Computed values

r2SCAN meta-GGA gives CaLa2PdPt2Sn3 (space group Amm2, No. 38) a N(EF) including spin-orbit coupling of 0.36 per eV per atom.
r2SCAN meta-GGA gives Ni2RuIr (space group I-4m2, No. 119) a 3d orbital population per Ni atom (occupied states) of 8.8, a normalized first moment of the occupied Ni 3d projected density of states about EF of -2.09 eV, a 4d orbital population per Ru atom (occupied states) of 7.3, a normalized first moment of the occupied Ru 4d projected density of states about EF of -3.32 eV, a 5d orbital population per Ir atom (occupied states) of 7.9 and a normalized first moment of the occupied Ir 5d projected density of states about EF of -3.90 eV.
r2SCAN meta-GGA gives CaIrInGa (space group C2/m, No. 12) (remark: metallic, and in good metals electrons carry most of the heat) a bulk/shear modulus ratio of 2.67, a longitudinal sound velocity vL of 3.59 km/s, a S-wave velocity VS of 1.79 km/s, an average sound velocity of 2.01 km/s, a Debye temperature θD of 217 K and a κL,min of 0.53 W m-1 K-1.
r2SCAN meta-GGA gives Ba3ZnGa4 (space group Pmmn, No. 59) a 5p orbital population per Ba atom (occupied states) of 6.0, a normalized first moment of the occupied Ba 5p projected density of states about EF of -14.20 eV, a 3d orbital population per Zn atom (occupied states) of 10, a normalized first moment of the occupied Zn 3d projected density of states about EF of -7.47 eV, a 4s orbital population per Ga atom (occupied states) of 1.4 and a normalized first moment of the occupied Ga 4s projected density of states about EF of -5.58 eV.